Crystal  Space group  System  Method  Result  experiment
TiVO4  Cmmm  -  PBE  lattice constant a 6.518 Å; lattice constant b 6.578 Å; lattice constant c 2.906 Å  -
VMoSTe3  P3m1  iodine substituting for tellurium (site 2 of 3), 1 in 12  rVV10  lattice constant a 3.513 Å; lattice constant c 13.62 Å; mean distance from the doped site to its 3 nearest neighbours 2.740 Å; change in volume per atom -0.025 %  -
Mg2GeHfO6  R3  -  r2SCAN  lattice constant a 5.137 Å; lattice constant c 13.81 Å  -
Ni2Ge  P6_3/mmc  indium substituting for germanium, 1 in 12  PBEsol  lattice constant a 4.000 Å; lattice constant c 5.025 Å; mean distance from the doped site to its 11 nearest neighbours 2.593 Å; change in volume per atom 1.499 %  -
Ta2VCN2  Amm2  -  PBE  lattice constant a 2.905 Å; lattice constant b 9.049 Å; lattice constant c 5.122 Å; density 11.17 g/cm³; mean distance to the nearest neighbour 2.015 Å; shortest distance between two atoms 1.930 Å  -
RbCa2AsSe  I-4m2  -  r2SCAN  lattice constant a 4.976 Å; lattice constant c 16.40 Å  -
YIrAl  Imma  Zn substituting for Al, 8.33% Zn  PBEsol  lattice constant a 5.282 Å; lattice constant b 5.620 Å; lattice constant c 7.222 Å; mean distance from the doped site to its 6 nearest neighbours 2.655 Å; change in volume per atom -0.184 %  -
wurtzite CdTe  P6_3mc  -  r2SCAN  lattice constant a 4.632 Å; lattice constant c 7.597 Å  a = 4.57, c = 7.47 Å (wurtzite, 298 K)
B20 NiSi  P213  -  PBE  lattice constant a 4.518 Å; density 6.249 g/cm³; mean distance to the nearest neighbour 2.365 Å; shortest distance between two atoms 2.365 Å  NiSi (Pnma): density = 5.927 g/cm³ (X-ray)
ordered Sn0.5Ge0.5S0.5Te0.5  R3m  -  r2SCAN  lattice constant a 4.132 Å; lattice constant c 21.82 Å  -
Nb2VCN2  I4/mmm  -  PBE  lattice constant a 3.068 Å; lattice constant c 13.36 Å; density 7.312 g/cm³; mean distance to the nearest neighbour 2.107 Å; shortest distance between two atoms 2.039 Å  -
Al2B3As5  R3m  -  PBEsol  lattice constant a 3.610 Å; lattice constant c 45.63 Å; density 4.460 g/cm³; mean distance to the nearest neighbour 2.148 Å; shortest distance between two atoms 2.071 Å  -